Computed values

According to r2SCAN+SOC, Hf3C2 in P-3m1 (on the lattice of Sc3C2) has a computed band gap of 0.00 eV.
According to DFT (PBEsol), Rh3Ni in #187 (remark: not the ground state; doubtful; without LO-TO splitting) has a highest zone-center phonon of 272 cm⁻¹.
At the r2SCAN meta-GGA level, BaSrSc2Te6 in Cm shows a formation energy of -1.45 eV per atom.
According to PET-OMat-S+D3(BJ) (machine-learned potential), ordered In0.125Ga0.875As in #160 has a mean lattice thermal conductivity at 300 K of 15.05 W/(m K), a lattice thermal conductivity across the c axis at 300 K of 17.17 W/(m K), a lattice thermal conductivity along the c axis at 300 K of 10.81 W/(m K) and a mean lattice thermal conductivity at 300 K with a single isotope of each element of 15.21 W/(m K).
According to r2SCAN+D3(BJ), HfPtSe3Te in #156 (+1.5% equibiaxial strain in (0001)) has an energy relative to the unstrained cell of 5.155 meV/atom and a mean in-plane stress, positive in tension of 2.162 GPa.
At the PET-MAD-S 1.6 (machine-learned potential) level, Li8SF6 in #148 shows a shear modulus (Hill average) of 22.82 GPa, a Young's modulus (Hill average) of 59.22 GPa, an elastic constant C11 of 96.84 GPa, an elastic constant C12 of 41.49 GPa, an elastic constant C13 of 25.86 GPa and an elastic constant C33 of 69.14 GPa.
According to DFT (PBEsol), CaBeSi2N4 in #82 has a static dielectric constant of 16.9.
According to DFT (PBEsol), FeB2 in #62 (under 5 GPa) has a lowest optical phonon at the zone centre (negative if imaginary) of 258.7 cm⁻¹, a mean lattice thermal conductivity at 300 K of 58.70 W/(m K) and a mean lattice thermal conductivity at 300 K with a single isotope of each element of 61.35 W/(m K).
At the DFT (PBEsol) level, Mo2RhNi in #123 shows a lowest optical phonon at the zone centre (negative if imaginary) of 144.4 cm⁻¹, a resistivity from phonons at 300 K (in the basal plane) of 13.21 μΩ cm, a resistivity from phonons at 300 K (along c) of 20.12 μΩ cm, an electron-phonon coupling constant λ of 0.486 and an electrons' mean free path at 300 K of 7.181 nm.
At the DFT-LDA level, ordered In0.75Ga0.25Se0.75S0.25 in #160 (under 3 GPa) shows a computed smallest direct gap of 0.281 eV.
According to HSE06 hybrid DFT, MgHf2Au3 in #123 (under 2.5 GPa) (remark: without LO-TO splitting) has a highest zone-center phonon of 242 cm⁻¹.
At the HSE06 hybrid DFT level, CaWO4 in #88 shows a computed smallest direct gap of 5.590 eV.